Q: What does TASK on r2SCAN geometries give for Pb-doped 4H-SiC (P6₃mc, 1.56% of Si sites substituted, 7.6×10²⁰ cm⁻³) (neutral dopant in a periodic supercell, hexagonal site with 4 C neighbors, undoped r2SCAN lattice parameters, 3m site symmetry, without SOC) (remark: not checked against measurements; another form is close in energy, and other methods may prefer it)?
A: The change in energy with doping of the lowest level arising from valence band edge splitting is -0.376 eV, the spectral weight in the lowest-energy level arising from valence band edge splitting is 8 %, the energy of the second-lowest VBM-derived level in the doped crystal relative to the undoped VBM is 0.031 eV and the spectral weight of the second-lowest sublevel of the split valence band edge is 90 %.